{"compound": "MgAl2O4 in the amorphous state", "system": "one He atom, at rest in the lowest-energy site of one cell, centered 2.5 Å from the nearest atom of the pristine glass, shortest contact He–Mg 2.51 Å", "method": "r2SCAN+rVV10", "remark": "a learned potential made the glass", "net Bader charge of the helium atom [e]": -0.03, "maximum displacement magnitude among the glass matrix atoms [Å]": 0.02, "distortion energy of the glass matrix [eV]": 0.00}